According to EAM (force field), tetra-auricupride (CuAu) (+1.5% biaxial strain in (001), no Poisson relaxation) has a strain energy Es of 5.733 meV per atom and a half-trace of the in-plane stress tensor (compression negative) of 4.144 GPa. According to PET-OMat-S (machine-learned potential), lithium barium fluoride (space group Pm-3m) (+2% [001] uniaxial strain) has a strain energy Es of 1.460 meV per atom and a uniaxial normal stress (compression negative) of 1.757 GPa. At the SevenNet-l3i5 (machine-learned potential) level, InAlN2 (space group P3m1) (+0.8% biaxial strain in the (0001) plane) shows a strain energy Es of 1.618 meV per atom and a half-trace of the in-plane stress tensor (compression negative) of 2.412 GPa. According to LDA, cubic strontium fluoride (space group Fm-3m) (biaxially strained by -2.4% in the (001) plane) has a strain energy Es of 8.368 meV per atom and a half-trace of the in-plane stress tensor (compression negative) of -3.730 GPa. At the PET-OMat-S+D3(BJ) (machine-learned potential) level, AlGaO₃ (space group R3m) (biaxially strained by +0.5% in the (0001) plane) shows a strain energy Es of 0.485 meV per atom and a half-trace of the in-plane stress tensor (compression negative) of 1.462 GPa. At the RPBE level, GeSi₃ (space group Fmm2) (+2% [100] uniaxial strain) shows a strain energy Es of 4.037 meV per atom and a uniaxial normal stress (compression negative) of 2.814 GPa. At the GFN1-xTB (tight binding) level, zinc-blende GaAs (space group F-43m) (+1.5% uniaxial strain along [001]) shows a strain energy Es of 0.917 meV per atom and a uniaxial normal stress (compression negative) of 0.838 GPa. According to PBE, t-zirconia (+3% strain along the [110] axis, no transverse cell relaxation) has a strain energy Es of 12.97 meV per atom and a uniaxial normal stress (compression negative) of 12.17 GPa. At the PBEsol level, fluorite CdF2 (space group Fm-3m) (+2.25% biaxial strain in the (001) plane) shows a strain energy Es of 7.198 meV per atom and a half-trace of the in-plane stress tensor (compression negative) of 4.310 GPa. According to PET-OMat-S (machine-learned potential), MgZnO2 (space group R3m) (+2.25% uniaxial strain along [11-20]) has a strain energy Es of 2.435 meV per atom and a uniaxial normal stress (compression negative) of 2.836 GPa. At the PET-OMAD-S+D3(BJ) (machine-learned potential) level, AlGaInP₃ (space group P3m1) (+2.4% [0001] uniaxial strain) shows a strain energy Es of 5.051 meV per atom and a uniaxial normal stress (compression negative) of 3.169 GPa. At the PBE level, AlInO₃ (space group R3m) (+2.4% biaxial strain in (0001), no Poisson relaxation) shows a strain energy Es of 14.90 meV per atom and a half-trace of the in-plane stress tensor (compression negative) of 9.072 GPa. According to GFN1-xTB (tight binding), GaInN₂ (space group P3m1) (+2.4% biaxial strain in (0001), no Poisson relaxation) has a strain energy Es of 9.993 meV per atom and a half-trace of the in-plane stress tensor (compression negative) of 4.237 GPa. According to PET-OMAD-S (machine-learned potential), wurtzite aluminum nitride (-2.25% strain along the [11-20] axis, no transverse cell relaxation) has a strain energy Es of 6.381 meV per atom and a uniaxial normal stress (compression negative) of -8.807 GPa. At the AM05 level, alpha-MgH2 (space group P42/mnm) (+1% uniaxial strain along [110]) shows a strain energy Es of 0.313 meV per atom and a uniaxial normal stress (compression negative) of 0.971 GPa. According to PBEsol, 2H-zinc sulfide (biaxially strained by +0.8% in the (0001) plane) has a strain energy Es of 0.899 meV per atom and a half-trace of the in-plane stress tensor (compression negative) of 1.236 GPa. At the MEAM (force field) level, fcc aluminum (biaxially strained by +1% in the (110) plane) shows a strain energy Es of 1.230 meV per atom and a half-trace of the in-plane stress tensor (compression negative) of 1.183 GPa. According to PET-OMAD-S (machine-learned potential), α-Sn (space group Fd-3m) (-3% biaxial strain in the (001) plane, other dimensions held) has a strain energy Es of 18.93 meV per atom and a half-trace of the in-plane stress tensor (compression negative) of -3.036 GPa. According to PET-MAD-S 1.6 (machine-learned potential), yuanjiangite (SnAu) (biaxially strained by +1.6% in the (11-20) plane) has a strain energy Es of 3.645 meV per atom and a half-trace of the in-plane stress tensor (compression negative) of 1.356 GPa. At the PW91 level, ZrPtGe (space group F-43m) (-3% uniaxial strain along [110], other dimensions held) shows a strain energy Es of 13.57 meV per atom and a uniaxial normal stress (compression negative) of -7.393 GPa. At the PBE level, wurtzite GaN (space group P63mc) (+1.5% biaxial strain in the (0001) plane) shows a strain energy Es of 6.223 meV per atom and a half-trace of the in-plane stress tensor (compression negative) of 5.713 GPa. According to PET-OMat-S (machine-learned potential), fluorite-type SrCl2 (space group Fm-3m) (+3% biaxial strain in the (001) plane) has a strain energy Es of 11.66 meV per atom and a half-trace of the in-plane stress tensor (compression negative) of 2.027 GPa. At the PET-OMAD-S (machine-learned potential) level, antifluorite beryllium carbide (biaxially strained by +0.8% in the (001) plane) shows a strain energy Es of 1.492 meV per atom and a half-trace of the in-plane stress tensor (compression negative) of 4.376 GPa. At the SevenNet-0 (machine-learned potential) level, CsAu (space group Pm-3m) (+2.4% biaxial strain in the (110) plane, other dimensions held) shows a strain energy Es of 3.541 meV per atom and a half-trace of the in-plane stress tensor (compression negative) of 0.526 GPa. At the Stillinger-Weber (force field) level, zinc-blende ZnSe (biaxially strained by +0.75% in the (001) plane) shows a strain energy Es of 0.738 meV per atom and a half-trace of the in-plane stress tensor (compression negative) of 0.697 GPa. At the r2SCAN level, gallium-I (-1% [100] uniaxial strain) (remark: doubtful) shows a strain energy Es of 0.427 meV per atom. According to PET-OMAD-S (machine-learned potential), AlBN₂ (space group R3m) (biaxially strained by -2% in the (11-20) plane) has a strain energy Es of 11.66 meV per atom and a half-trace of the in-plane stress tensor (compression negative) of -11.72 GPa. At the rev-vdW-DF2 level, rock-salt barium selenide (-1% [111] uniaxial strain) shows a strain energy Es of 0.490 meV per atom and a uniaxial normal stress (compression negative) of -0.418 GPa. At the GFN1-xTB (tight binding) level, 2H-silicon carbide (space group P6₃mc) (biaxially strained by -1.5% in the (0001) plane) shows a strain energy Es of 8.014 meV per atom and a half-trace of the in-plane stress tensor (compression negative) of -7.726 GPa. According to MACE-MPA-0 (machine-learned potential), GeC (space group R-3m) (-2.4% biaxial strain in the (0001) plane) has a strain energy Es of 19.22 meV per atom and a half-trace of the in-plane stress tensor (compression negative) of -10.33 GPa. At the PET-OMat-S (machine-learned potential) level, LiKTe (space group P4/nmm) (+2% [001] uniaxial strain) shows a strain energy Es of 0.868 meV per atom and a uniaxial normal stress (compression negative) of 0.444 GPa. At the CHGNet 0.3.0+D3(BJ) (machine-learned potential) level, AlBaGeH (space group P3m1) (biaxially strained by +2% in the (0001) plane) shows a strain energy Es of 3.410 meV per atom and a half-trace of the in-plane stress tensor (compression negative) of 1.378 GPa.